{"formula": "Re_3 on Si(111):CH3, one CH3 per outermost Si atom", "case": "energetically best mounded or standing shape", "xc": "r2SCAN+rVV10", "d_min(Re-Re) in the cluster [Å]": 2.13, "distance to the nearest surface H atom [Å]": 2.05, "cluster charge by Bader (QTAIM) partitioning [e]": 0.02, "sum of the Hirshfeld spin moments of the cluster atoms [Bohr magnetons]": 1.0, "binding energy of the cluster to the surface, relative to the free cluster in the same frozen geometry (positive if bound) [eV]": 0.94}